| Crystal | Symmetry | Functional | Remark | net spin moment [μB/atom] |
|---|---|---|---|---|
| triclinic Na3Ni3PtO8 | No. 2 | r2SCAN+U | the magnetic order is undecided | 0.20 |
| Ca4PtSb2 | P4/mmm | DFT-PBE | - | 0.00 |
| orthorhombic Ni2GaOF5 | No. 31 | r2SCAN+U | - | 0.00 |
| Heusler Ni2VAl | - | DFT-PBE | - | 0.00 |
| tetragonal Rb2FeF4 | No. 139 | r2SCAN+U | - | 0.00 |
| rhombohedral Eu2SbAs | No. 166 | DFT-r2SCAN | - | 0.00 |
| tetragonal Pt2SeBr2 | No. 119 | r2SCAN+D4 | - | 0.00 |
| Cs2PdBr3Cl | Cmc21 | r2SCAN+rVV10 | - | 0.00 |